Computed values

DFT-LDA predicts that BaSrHfZrO6 (F-43m) (remark: doubtful: it includes the strain energy of another functional's geometry) has a mixing enthalpy with respect to Fm$\bar{3}$m Ba$_2$HfZrO$_6$ and Fm$\bar{3}$m Sr$_2$HfZrO$_6$ of 3.030 meV atom⁻¹.